Compound  Symmetry  System  Method  Remark  Result
bare Al(111)  -  etch step SF6(g) → 3 F (each on 1 Al) + SF3 (near the surface, with no covalent bond to it), where the SF3 is held as a cation (SF6 breaking its S-F bond), 1.10 nm² cell  rev-vdW-DF2//r²SCAN+rVV10  not checked against measurements; a structure isn't fully relaxed  activation barrier (from the adsorbed state) -0.01 eV; transition-state energy (relative to the separated reactants) -0.20 eV; reverse barrier 4.88 eV; overall barrier (largest rise from any state to a later one) 0.00 eV
two-atom system of uncharged Sr and Sb in free space  -  lowest-lying state found, measured from the free-atom dissociation limit  scalar-relativistic LDA  not checked against measurements  interaction energy (0.7 Å apart) 972.6 eV; interaction energy (0.8 Å apart) 586.5 eV; interaction energy (0.9 Å apart) 365.4 eV; interaction energy (1 Å apart) 237.5 eV; interaction energy (1.1 Å apart) 159.5 eV; interaction energy (1.2 Å apart) 109.1 eV
pristine (001) facet of monoclinic-phase HfO<sub>2</sub>  -  ordered monolayer of the amine C4H11N (R-NH2 → RNH2*, R = butyl), coverage 3.79 molecules nm⁻², 1 per surface cell  optB88-vdW on rev-vdW-DF2 geometries  this kind of calculation missed its lab check; such changes were mostly too negative  change in work function on coating (the step in the vacuum level, with no band bending) -2.52 eV
polar o-HfO<sub>2</sub> with 6.25% of the cations replaced by Co and 3.12% of the O sites left vacant as compensation  -  zero external stress, one special quasi-random Hf<sub>30</sub>Co<sub>2</sub>O<sub>62</sub> cell, domain-wall-free switching with interchange of the spacer and polar layers  r²SCAN+rVV10  -  volume per cation site (at the transition state) 33.12 Å³; theoretical band gap (at the transition state) 2.11 eV
a free-standing (100) film of 4 cation layers cut from rock salt (Fm-3m) AlN  -  bare  r²SCAN+rVV10  not checked against measurements  mean cation Bader charge in cation layer 1 (counted from the surface, mean of both faces) 2.44 e; mean cation Bader charge in cation layer 2 (counted from the surface, mean of both faces) 2.47 e
SiO<sub>2</sub>(101) (α-cristobalite, 4.9 single silanols/nm²)  -  band of the O-H stretch of hydrogen-bonded OH bonded to Si (the lower in wavenumber of 2 such; one mode per cell) at the reacting site after the step O-SiH3* + H2O → O-SiH2(OH)* + H2 (earlier: SiH3(NiPr2) binds at O-H and loses NiPr2 as HNiPr2), cell area 1.6 nm²  DFT (PBEsol)  such values missed their lab check in r2SCAN+rVV10; the product may have lower forms  harmonic wavenumber 3160 cm-1
YAG (Al<sub>5</sub>O<sub>12</sub>Y<sub>3</sub>)  Ia-3d  Ga<sub>Y</sub> center  hybrid DFT (HSE06)  a charge may not be stable; the carriers may be the host's own; the host's gap may be too narrow  transition level above valence band (+3/+2) 0.06 eV; transition level below conduction band (+3/+2) 6.24 eV
bare Mo(110)  -  surface Mo atom (bonded to 10 Mo, and to Cl and Hf of the adsorbate; 0.1 Å below the adsorbate-free surface's top heavy atom) beside reacted HfCp2Cl2 (split into C10H9ClHf (on Mo), H (on Mo) and Cl (on Mo)), coverage 0.89 per nm²  r²SCAN on r²SCAN+rVV10 geometries  other products may be lower  Bader charge of Mo (ground state) -0.08 e; Bader charge of Mo (with the core hole, counting its charge) -0.52 e
thermal ALD of CoSi2 on Si-terminated CoSi2(111) from Co(iPr-amd)2, then SiH4, then H2  -  doses: 10 Pa for 2 s then 100 Pa for 10 s then 100 Pa for 10 s, with 5 s purges, iPr-amd: N,N'-diisopropylacetamidinate  a mean-field microkinetic model on RPBE//rev-vdW-DF2 (worse than guessing on published processes)  this model missed its lab check; growth from the precursor alone may be false; the precursor already loosens a ligand as it lands; the model has no sink for the precursor's carbon, so any that stays limits growth; the precursor may be bound too weakly, as this method favours another spin; saturation is unsure, as dense layers rebuild the surface; no growth of CoSi2; that may be false, as this functional puts deposition too far uphill  net Co growth per cycle (200 °C) 0.00 atoms/nm²; net Si growth per cycle (200 °C) 0.00 atoms/nm²; net Co growth per cycle (300 °C) 0.00 atoms/nm²; net Si growth per cycle (300 °C) 0.00 atoms/nm²; net Co growth per cycle (400 °C) 0.00 atoms/nm²; net Si growth per cycle (400 °C) 0.00 atoms/nm²
acetic acid adsorbed on a free monolayer of WS2  -  coverage 0.72 × 10¹⁴ cm⁻², molecular state  r²SCAN+rVV10  -  net Bader charge on the adsorbate -0.01 e; vacuum level shift on adsorption -0.11 eV
c-[C(CH(CH<sub>2</sub>)(CH<sub>3</sub>))CHCHC(CH<sub>3</sub>)CHCH]* → c-[C(C(CH<sub>2</sub>)(CH<sub>3</sub>))CHCHC(CH<sub>3</sub>)CHCH]* + H* on Ru(10-15)  -  -  harmonic transition-state theory on r²SCAN+rVV10//rev-vdW-DF2  the same calculation in rev-vdW-DF2 missed its lab check on barriers  log10 of the forward rate constant in s⁻¹ (200 °C) 10.0; log10 of the forward rate constant in s⁻¹ (300 °C) 10.5; log10 of the forward rate constant in s⁻¹ (400 °C) 10.8; log10 of the backward rate constant in s⁻¹ (300 °C, per site at unit coverages) 2.9
the gas-phase dissociative electron attachment e⁻ + GeCl4 → GeCl3⁻ + Cl  -  -  B2GP-PLYP-D3(BJ)//ωB97X-D3(BJ)  not checked against measurements  thermochemical threshold energy at 0 K -0.05 eV
AuCd-type IrMo  -  -  RPBE + Boltzmann transport  the same calculation in r2SCAN missed its lab check; the phonons aren't converged  electron mean free path at 295 K, as ρλ over the phonon-limited resistivity (along a) 5.67 nm; electron mean free path at 295 K, as ρλ over the phonon-limited resistivity (along b) 5.39 nm; electron mean free path at 295 K, as ρλ over the phonon-limited resistivity (along c) 7.16 nm; current-weighted electron mean free path at 295 K (along a) 7.01 nm; current-weighted electron mean free path at 295 K (along b) 6.50 nm; current-weighted electron mean free path at 295 K (along c) 7.77 nm
V_O in a-InGaZnO<sub>4</sub> (cooling rate 270 K/ps)  -  structure 2, 168 atoms per cell, E<sub>F</sub> = E<sub>C</sub>, μ = ½E(O<sub>2</sub>)  DD-PBE0  a learned potential made the glass; not checked against measurements; corrected for the glass's own relaxation  lowest formation energy plus long-range migration barrier (charge +2) 4.48 eV
aqueous cleavage of the Si-O bond of Si(OH)3-OH by HF with H3PO4  -  3 extra explicit H2O, [preassociated etchant] = 1 M, associative mechanism  ωB97M-V/SMD//B3LYP-D4  this method missed its lab check  electronic energy of the reactant complex relative to the separated reactants -36.2 kJ/mol; electronic energy of the first transition state relative to the separated reactants (Si-F forms and H transfer) -14.8 kJ/mol; electronic energy of the first intermediate relative to the separated reactants (adduct) -39.4 kJ/mol; electronic energy of the second transition state relative to the separated reactants (H transfer) -34.7 kJ/mol; electronic energy of the second intermediate relative to the separated reactants (adduct) -56.1 kJ/mol; electronic energy of the third transition state relative to the separated reactants (Si-O breaks) -46.6 kJ/mol
ZrIrSn  P-62c  r2SCAN structure  r²SCAN + Boltzmann transport with a constant relaxation time  this method missed its lab check on Hall coefficients for a constant mean free path; so anisotropic that a polycrystal's value can lie far from the mean  ordinary weak-field Hall coefficient at 295 K (negative if electron-like) (field along a) -0.027 ×10⁻¹⁰ m³/C; ordinary weak-field Hall coefficient at 295 K (negative if electron-like) (field along c) -4.47 ×10⁻¹⁰ m³/C; ordinary weak-field Hall coefficient at 295 K (negative if electron-like) (averaged over directions) -1.51 ×10⁻¹⁰ m³/C
4H-CSi  -  P<sub>C</sub>-N<sub>i</sub> complex, charge-state-specific ground-state geometry  hybrid DFT (HSE06)  not checked against measurements  relaxation volume (charge 0) 21.3 Å³; slope of the formation energy with tensile biaxial strain in the (001) plane (charge 0) -679 meV/%; slope of the formation energy with tensile strain under uniaxial stress along [100] (charge 0, minimum over orientations) -348 meV/%; slope of the formation energy with tensile strain under uniaxial stress along [100] (charge 0, maximum over orientations) -139 meV/%
gas-phase reaction Sn(NHtBu)4 → Sn(NH2)(NHtBu)3 + Me2C=CH2  -  -  r²SCAN-D4//PBE0-D3(BJ)  not checked against measurements  activation enthalpy at 298 K (one step) 252.8 kJ/mol
gaseous RhCp(N2)  -  name: (cyclopentadienyl)(dinitrogen)rhodium  r²SCAN-D4//ωB97X-D3(BJ)  not checked against measurements; a ground state's spin is unsure  vertical ionization energy 6.85 eV; adiabatic ionization energy 6.64 eV; vertical electron affinity 0.96 eV; adiabatic electron affinity 1.32 eV
hexagonal La2O3  P-3m1  Sc on La's site  r²SCAN with HSE06 band edges  the carriers may be the host's own; a charge may not be stable; a further charge may be stable  highest stable charge 2 e
pristine Cu(111)  -  reaction Ta(NMe2)5 → C10H29N5Ta* + H* (by C-H scission; Ta(NMe2)5 = pentakis(dimethylamido)tantalum) at a full inhibitor layer of acetylacetone (enol) (bound by Hacac → C5H7O2* + ½ H2; 2.7 per nm²), less one molecule per cell,, in-plane cell area 1.48 nm², pressure of the gas 10 Pa  transition-state theory on r²SCAN+rVV10  not checked against measurements; a product has no bond to the surface, and might desorb; an unconfirmed saddle; the inhibitors move aside, over an unknown barrier; with estimated vibrations  log10 of the reverse rate constant in s⁻¹ (250 °C) 11.5
two-atom system of uncharged P and Ru in free space  -  lowest-lying state found, measured from the free-atom dissociation limit  scalar-relativistic Hartree-Fock  not checked against measurements  interaction energy (0.2 Å apart) 11804.1 eV; interaction energy (0.25 Å apart) 7232.1 eV; interaction energy (0.3 Å apart) 4759.3 eV; interaction energy (0.35 Å apart) 3320.0 eV; interaction energy (0.4 Å apart) 2355.4 eV; interaction energy (0.45 Å apart) 1679.5 eV
gas-phase silylation reaction RuCl4 + SiH4 → Ru(SiH3)Cl3 + HCl  -  -  PW6B95-D3(BJ) on a saddle from the learned potential OrbMol-v2  not checked against measurements; DFT didn't confirm this saddle; a ground state's spin is unsure  transition-state electronic energy relative to the separated reactants (singlet path) 83.2 kJ/mol; transition-state electronic energy relative to the separated reactants (triplet path) 12.2 kJ/mol
H-atom loss on electron ionization of gaseous ZrH<sub>2</sub>F<sub>2</sub> (products: ZrHF<sub>2</sub>⁺ + H + 2 e⁻)  -  -  ωB97M-V//ωB97X-D3(BJ)  not checked against measurements  thermochemical threshold energy at 0 K 10.84 eV
amorphous ZrSiO4  -  one He atom  transition-state theory on PBE0-D3(BJ) on r²SCAN+rVV10 geometries  the same calculation in r2SCAN+rVV10 missed its lab check on average over such films; a learned potential made the glass; uncertain by an order of magnitude or more; a real film may be far more permeable  log10 of the permeability in mol/(m s Pa) (dilute gas, 25 °C, median over 5 cells) -25.5; log10 of the permeability in mol/(m s Pa) (dilute gas, 200 °C, median over 5 cells) -21.0; log10 of the permeability in mol/(m s Pa) (dilute gas, 400 °C, median over 5 cells) -18.7; log10 of the permeability in mol/(m s Pa) (dilute gas, 900 °C, median over 5 cells) -16.4
zinc-blende GaP  F-43m  interstitial Al  DFT (r2SCAN)  the guest may have taken a host atom's site  Bader charge of the Al atom (defect charge +1) 2.21 e
zinc blende GaN with Ge on 18.8% of the cation sites and compensating vacancies on 6.25% of the cation sites  -  stress-free, one quasi-random Ga36Ge9N48 cell  DFT (LDA)  not checked against measurements  energy relative to the wurtzite phase 24.7 meV per formula unit
thermal ALD of RhSi on silicon-terminated RhSi(011) (MnP structure type, b < a < c) with bis(ethylene)(cyclopentadienyl)rhodium as the precursor followed by SiH<sub>3</sub>CH<sub>3</sub> as the co-reactant  -  doses: 10 Pa for 2 s then 100 Pa for 10 s, with 5 s purges  a mean-field microkinetic model on rev-vdW-DF2 (worse than guessing on published processes)  this model missed its lab check; the model has no sink for the precursor's carbon, so any that stays limits growth; no growth of RhSi, with solid C favoured; that may be false, as this functional puts deposition too far uphill  net Rh growth per cycle (200 °C) 0.00 atoms/nm²; net Si growth per cycle (200 °C) 0.00 atoms/nm²
bare RuAl(110) surface  -  surface Ru atom (bonded to H, 6 Al and 4 Ru; level with the adsorbate-free surface's top heavy atom; one of 2 alike) beside reacted H2S (split into S (on Al and Ru) and 2 × H (on Ru)), adsorbate coverage of 1.00 per nm²  PBEsol ΔSCF on r²SCAN+rVV10 geometries  its lab check passed, but had no case like this; other products may be lower  core-level Ru 3d5/2 binding-energy shift (relative to the substrate's own line) -0.03 eV
gaseous SiF2Br⁻  -  singlet, anion of: bromodifluorosilyl radical  ωB97X-D3(BJ)  -  Si-F distance (center to ligand) 1.659 Å; Si-Br distance 2.451 Å; Br-Si-F angle 96 degrees; F-Si-F angle 97 degrees
β-Si<sub>3</sub>N<sub>4</sub>(0001) with 6.0 NH<sub>2</sub> and 6.0 NH per nm², after replacing 4.0 NH<sub>2</sub> per nm² by Br  -  1.50 nm² surface cell  HSE06//r²SCAN+rVV10  -  highest occupied level of the slab's upper half (relative to vacuum) -6.51 eV; lowest unoccupied level of the slab's upper half (relative to vacuum) -0.98 eV
AsH<sub>3</sub> on bare alpha-Al<sub>2</sub>O<sub>3</sub>(0001)  -  coverage 0.73 × 10¹⁴ cm⁻², molecular state  HSE06-D3//r²SCAN+rVV10  not checked against measurements  adsorption energy (negative if bound) -0.95 eV